With DFT-LDA, we obtain for Ga5P4As [Imm2] a hole effective mass (harmonic mean over directions) of 0.205 m_e.
With r2SCAN meta-GGA, we obtain for GaInB2N4 [I-42m] a hole effective mass (harmonic mean over directions) of 0.484 m_e.
With DFT (PBEsol), we obtain for Zn2Ba3O5 [Immm] (remark: doubtful: the gap is so narrow that the bands may be inverted) a hole effective mass (harmonic mean over directions) of 1.634 m_e.
Calculations on TiHf3N4Br4 [Pm] with DFT-LDA yield a hole effective mass (harmonic mean over directions) of 1.162 m_e.
Calculations on OsSrCs2O6 [Fm-3m] with r2SCAN meta-GGA (remark: doubtful) yield a hole effective mass (harmonic mean over directions) of 3.905 m_e.
With r2SCAN+D3(BJ), we obtain for CaBaH2O2At2 [Cm] a hole effective mass (harmonic mean over directions) of 0.915 m_e, a maximum phonon frequency at Γ (simulation cell) of 3764 cm⁻¹ and a mixing enthalpy with respect to C2/m CaHOAt and C2/m BaHOAt of 15.24 meV atom⁻¹.
With MVS, we obtain for CdRuSrH6 [Cm] (remark: doubtful) a hole effective mass (harmonic mean over directions) of 6.336 m_e.
With r2SCAN meta-GGA, we obtain for LiRbH2I4 [I222] a hole effective mass (harmonic mean over directions) of 0.815 m_e.